Within HSE06 hybrid DFT, C on Si's site near the interface of nitrided SiO2 on the polar faces of 4H-SiC (0.7 Å into the 4H-SiC from interface 1, the Si face, (0001), of 4H-SiC against nitrided SiO2, at a site bonded to 3 C + 1 N) (remark: one site in one model; a metastable level; this method missed its lab check; includes rebonding) is found to have a vertical level above valence band of 4H-SiC (charge -1 to 0) of 1.62 eV, a relaxation energy after the vertical transition (charge -1 to 0) of 1.50 eV and a mass-weighted displacement ΔQ between the charge states (0/-1) of 7.0 amu^½ Å.